rhombohedral dibismuth tritelluride (No. 166), S on the Te site, Wyckoff position 6c, coordinated by 3 Bi and 2 Te at 3.36 Å on average; r2SCAN+rVV10; distance between S and its nearest neighbor Bi in the 0 charge state: 2.77 Å; S dopant offset from the lattice site at q = 0: 0.44 Å